Computed values

crystal & system & theory & remark & result \\
\hline
bare Ru(0001) & reaction Et* → CH2=CH2* + H* (ligand's decomposition on a metal; following C2H6 → Et* + H), 1.01 nm² cell & rev-vdW-DF2//r2SCAN+rVV10 & not checked against measurements & reaction energy -0.21 eV; reaction energy (to the product, at the best site found) -0.41 eV \\
reaction Mo((CH3)3CN)(N(CH3)2)* → Mo((CH3)3CN)* + N(CH3)2* on Mo(110) & - & optB88-vdW//rev-vdW-DF2 & this method puts whole depositions too far uphill; a bond is so stretched that an adsorbate may be little more than its pieces; a ligand is bound by another atom than usual & reaction energy (each species adsorbed separately) -0.11 eV \\